[hybrid DFT (HSE06)] VPt12Pd3 (space group P4/mmm), Au substituting for Pt (site 3 of 5), 8.33% Au: DOS within ~0.4 eV of E_F = 0.942 states/eV per atom
[HISS] Ti5B6 (space group Cmmm), Zr(Ti) (site 3 of 3), 1 out of 20: DOS within ~0.4 eV of E_F = 0.289 states/eV per atom
[DFT (r2SCAN)] Ir5In3 (space group Cmmm), neutral v(In) (next to 4 In and 8 Ir), 32-atom host supercell: DOS within ~0.4 eV of E_F = 0.893 states/eV per atom
[hybrid DFT (HSE06)] Hf3VC4 (space group Pm-3m): DOS within ~0.4 eV of E_F = 0.243 states/eV per atom
[DFT-PBEsol] La8Ni6CO15 (space group C2/m): DOS within ~0.4 eV of E_F = 0.360 states/eV per atom, spin polarisation in the vicinity of the Fermi level = -11.54 %, largest local spin magnetic moment μ_spin = 0.476 Bohr magnetons
[HSEsol] L12 Ni3Ge, Pt(Ge), 1 out of 8: DOS within ~0.4 eV of E_F = 0.576 states/eV per atom
[r²SCAN+rVV10] Mg4AuSn (space group R-3m): DOS within ~0.4 eV of E_F = 0.358 states/eV per atom
[r²SCAN+D3(BJ)-ATM] TiNb5C2N4 (space group P1), B(C) (next to 6 Nb), 1 out of 8: DOS within ~0.4 eV of E_F = 0.376 states/eV per atom
[DFT (r2SCAN)] TaRhNi4 (space group F-43m): DOS within ~0.4 eV of E_F = 1.034 states/eV per atom
[PBEsol+U+SOC] GdFe5 (space group P6/mmm): DOS within ~0.4 eV of E_F = 1.006 states/eV per atom, largest local spin magnetic moment μ_spin = 6.998 Bohr magnetons, largest single-atom μ_orb (magnitude) = 0.043 Bohr magnetons
[PBEsol+SOC] CeCd3 (space group I4/mmm): DOS within ~0.4 eV of E_F = 2.139 states/eV per atom, largest local spin magnetic moment μ_spin = 0.693 Bohr magnetons, largest single-atom μ_orb (magnitude) = 0.784 Bohr magnetons
[DFT-PBEsol] AuAgIn (space group P3m1), Pb substituting for In (site 4 of 4), 1 in 16: DOS within ~0.4 eV of E_F = 0.297 states/eV per atom
[AM05] HfTiNi (space group Pnma): DOS within ~0.4 eV of E_F = 1.007 states/eV per atom
[hybrid DFT (HSE06)] TiV2Mn (space group Immm), neutral vanadium-on-manganese antisite, 36-atom host supercell: DOS within ~0.4 eV of E_F = 0.749 states/eV per atom
[DFT (r2SCAN)] VMnAl2 (space group P4/mmm): DOS within ~0.4 eV of E_F = 0.597 states/eV per atom, spin polarisation in the vicinity of the Fermi level = -12.16 %, largest local spin magnetic moment μ_spin = 2.857 Bohr magnetons
[GFN1-xTB (tight binding)] TiPt2SSe5 (space group P3m1), Sb(S), 1 out of 4: DOS within ~0.4 eV of E_F = 1.005 states/eV per atom
[DFT (r2SCAN)] TiNb6Ga (space group Amm2): DOS within ~0.4 eV of E_F = 0.999 states/eV per atom
[DFT-PBEsol] Sc3Zr3FeBi2 (space group P-62m), neutral v(Sc), 27-atom host supercell: DOS within ~0.4 eV of E_F = 1.101 states/eV per atom
[r²SCAN+SOC] MgTi5N6 (space group C2/m), W(Ti) (site 3 of 3), 1 out of 15: DOS within ~0.4 eV of E_F = 0.302 states/eV per atom
[DFT (r2SCAN)] TaWS2Te2 (space group P3m1), As(Te) (site 2 of 4), 1 out of 12 (remark: doubtful: the average over energy may be far from the value at the Fermi level itself, and can even change the other way): DOS within ~0.4 eV of E_F = 0.494 states/eV per atom
[DFT-PBEsol] Sc3Zn7Ga2 (space group C2/m): DOS within ~0.4 eV of E_F = 0.620 states/eV per atom
[DFT-PBEsol] Rh4Co5 (space group I4/mmm): DOS within ~0.4 eV of E_F = 1.494 states/eV per atom, spin polarisation in the vicinity of the Fermi level = -13.20 %, largest local spin magnetic moment μ_spin = 1.638 Bohr magnetons
[DFT (r2SCAN)] IrRhNi2 (space group I-4m2), Pt(Ir), 1 out of 9: DOS within ~0.4 eV of E_F = 1.316 states/eV per atom
[mBEEF] Sr2MgAg3Bi4 (space group C222): DOS within ~0.4 eV of E_F = 0.152 states/eV per atom